When PdSe2O6 (space group P2_1/c) is calculated with r2SCAN+rVV10, the formation energy from the elements is -0.69 eV/atom.

We ran r²SCAN on rocksaline WMgN2 and found that its formation energy from the elements is -1.08 eV/atom.

When strontium monoxide (space group P6_3/mmc) is calculated with r²SCAN, the formation energy from the elements is -2.83 eV/atom. As measured, SrO (NaCl type, Fm-3m) has a formation enthalpy of -592 kJ/mol (298 K).

When ScSbO3 (space group Pnma) is calculated with r²SCAN, the formation energy from the elements is -2.48 eV/atom.

We ran r²SCAN on KBa3Ge2Ta2O12 (space group Pn-3m) and found that its formation energy from the elements is -2.67 eV/atom.

When PbHgHf2N (space group P3m1) is calculated with r²SCAN, the formation energy from the elements is -0.73 eV/atom.

When Ga2Sc6N (space group Fm-3m) is calculated with r²SCAN, the formation energy from the elements is -0.83 eV/atom.

We ran r2SCAN+D4 on SbTe2 (space group P6_3mc) and found that its formation energy from the elements is -0.03 eV/atom.

When Mg2SbN3 (space group C2/c) is calculated with r²SCAN, the formation energy from the elements is -0.50 eV/atom.

We ran r2SCAN0 on OsSi23O48 (space group C2/m) and found that its formation energy from the elements is -2.87 eV/atom.

When PbBe4TiO7 (space group F-43m) is calculated with r²SCAN, the formation energy from the elements is -2.78 eV/atom.

We ran r²SCAN on Nb6Si2O11 (space group R-3m) and found that its formation energy from the elements is -2.48 eV/atom.

We ran r²SCAN on Mg2Sc3B4F (space group P3m1) (spin polarization neglected) and found that its formation energy from the elements is -1.07 eV/atom.

We ran r²SCAN on barium orthotellurate (space group P2_1/c) and found that its formation energy from the elements is -2.50 eV/atom.

We ran r2SCAN+U on lanthanum dimolybdate (space group P-1) and found that its formation energy from the elements is -2.82 eV/atom.

When La2WO6 (space group P212121) is calculated with r²SCAN, the formation energy from the elements is -3.25 eV/atom. Experimentally, La2WO6 (phase not stated) has a formation enthalpy of -2807 kJ/mol, or -3.233 eV/atom.

When Fe6WTa6 (space group R-3m) is calculated with r²SCAN, the formation energy from the elements is -0.10 eV/atom.

When Ba2PbSi2O10S (space group Pnma) is calculated with r²SCAN, the formation energy from the elements is -2.69 eV/atom.

When NbAlF8 (space group P-1) is calculated with optB86b-vdW, the formation energy from the elements is -3.40 eV/atom.

We ran r2SCAN+rVV10 on Sn7HfMg8Ag8K8O32 (space group P1) and found that its formation energy from the elements is -1.93 eV/atom.

When LaTlS2 (space group R-3m) is calculated with r2SCAN+rVV10, the formation energy from the elements is -1.74 eV/atom.

We ran r²SCAN on Pd2MgNd2 (space group P4/mbm) and found that its formation energy from the elements is -0.73 eV/atom.

We ran r2SCAN+rVV10 on K2La5In2Te6 (space group P-3m1) and found that its formation energy from the elements is -1.57 eV/atom.

When BiTe2 (space group P-3m1) is calculated with r2SCAN+rVV10, the formation energy from the elements is -0.10 eV/atom.